Computed values

IrAl (space group Pm-3m), free-standing 0.64 nm thick (110) film, 3 atomic layers, with 7.9 N atoms/nm² adsorbed in an ordered layer on the top face, 300 K, current along [1-10] by RPBE on rescaled r²SCAN geometries (remark: not checked against measurements) -> ballistic conductance per width 5.55 G₀/nm, ballistic conductance per cross-sectional area 0.669 ×10¹⁵ S/m², ratio to the bulk's ballistic conductance per area 2.08, ratio to the bulk's conductivity (at the same constant relaxation time) 1.07, ratio to the clean film's ballistic conductance (along the same crystal direction) 0.782
rhodium (Rh) (space group Fm-3m), freestanding 3.04 nm (100) film, 16 atomic layers, 300 K, current along [011] by PBEsol on rescaled r²SCAN geometries (remark: not checked against measurements) -> ballistic conductance per width (Fermi level shifted by -0.2 eV) 69.3 G₀/nm, ballistic conductance per width (Fermi level shifted by -0.1 eV) 70.1 G₀/nm, ballistic conductance per width (Fermi level shifted by +0.1 eV) 71.7 G₀/nm, ballistic conductance per width (Fermi level shifted by +0.2 eV) 72.8 G₀/nm
molybdenum disilicide (MoSi2) (space group I4/mmm), freestanding 0.45 nm (110) film, 2 atomic layers, 300 K, current along [1-1-1] by RPBE on rescaled r²SCAN geometries (remark: not checked against measurements) -> ballistic conductance per width 4.38 G₀/nm, ballistic conductance per cross-sectional area 0.742 ×10¹⁵ S/m², ratio to the bulk's ballistic conductance per area 5.11, ratio to the bulk's conductivity (at the same constant relaxation time) 3.24
iridium (Ir) (space group Fm-3m), freestanding 1.09 nm (110) film, 8 atomic layers, with 9.5 F atoms/nm² adsorbed in an ordered layer on the top face, 300 K, current along [001] by PBEsol + non-self-consistent spin-orbit coupling on rescaled r²SCAN geometries (remark: not checked against measurements; functionals differ widely on its moments) -> ballistic conductance per width 11.7 G₀/nm, ballistic conductance per cross-sectional area 0.837 ×10¹⁵ S/m², ratio to the bulk's ballistic conductance per area 0.430, ratio to the bulk's conductivity (at the same constant relaxation time) 0.177
molybdenum phosphide (MoP) (space group P-6m2), freestanding 1.11 nm (0001) film, 7 atomic layers, both faces Mo-terminated, with 5.5 O atoms/nm² adsorbed in an ordered layer on the top face, 300 K, current along [11-20] by r2SCAN (remark: not checked against measurements) -> ballistic conductance per width (Fermi level shifted by -0.2 eV) 8.93 G₀/nm, ballistic conductance per width (Fermi level shifted by -0.1 eV) 7.83 G₀/nm, ballistic conductance per width (Fermi level shifted by +0.1 eV) 5.80 G₀/nm, ballistic conductance per width (Fermi level shifted by +0.2 eV) 5.70 G₀/nm
tungsten (W) (space group Im-3m), freestanding 1.83 nm (111) film, 20 atomic layers, 300 K, current along [10-1] by PBEsol on rescaled r²SCAN geometries (remark: not checked against measurements) -> ballistic conductance per width (Fermi level shifted by -0.2 eV) 11.5 G₀/nm, ballistic conductance per width (Fermi level shifted by -0.1 eV) 10.7 G₀/nm, ballistic conductance per width (Fermi level shifted by +0.1 eV) 8.55 G₀/nm, ballistic conductance per width (Fermi level shifted by +0.2 eV) 8.16 G₀/nm
platinum silicide (PtSi) (space group Pnma), freestanding 0.54 nm (010) film, 3 atomic layers, 300 K, current along [001] by RPBE on rescaled r²SCAN geometries (remark: not checked against measurements) -> ballistic conductance per width 3.13 G₀/nm, ballistic conductance per cross-sectional area 0.443 ×10¹⁵ S/m², ratio to the bulk's ballistic conductance per area 1.15, ratio to the bulk's conductivity (at the same constant relaxation time) 0.739
niobium disilicide (NbSi2) (space group P6_222), freestanding 0.66 nm (0001) film, 3 atomic layers, 300 K, current along [10-10] by r2SCAN (remark: not checked against measurements) -> ballistic conductance per width (Fermi level shifted by -0.2 eV) 4.99 G₀/nm, ballistic conductance per width (Fermi level shifted by -0.1 eV) 4.12 G₀/nm, ballistic conductance per width (Fermi level shifted by +0.1 eV) 4.76 G₀/nm, ballistic conductance per width (Fermi level shifted by +0.2 eV) 4.53 G₀/nm